Simulation summary

Crystal & Symmetry & System & Functional & Remark & Computed smallest valence-to-conduction band gap at the same k-point [eV] \\
\hline
Si$_{3}$Ge$_{2}$Sn & Imm2 & -1.6% strain applied along the [100] axis & PBE0 & doubtful: the step to a band edge, which was taken from another method's bands, may not hold here & 1.573 \\